Calculations on a shorted capacitor of tetragonal (P4mm) KNbO3 (001) between Rh-ended RhAl(001) electrodes (16 cation planes thick, ending in NbO2 below and KO above, CsCl-type RhAl strained to fit the film, abrupt single-domain model, polarized toward the top interface, reached by spontaneous reversal from the opposite polarity) with RPBE on r2SCAN+rVV10 geometries (remark: not checked against measurements; the electrode is strained by up to 5.6%; sensitive to the k-mesh; carriers spilled into the film in r2SCAN+rVV10, so barriers and fields reflect a pinned band edge, not the interface) yield an out-of-plane internal field E_int in the film (positive if parallel to the polarization) of -0.5 MV/cm.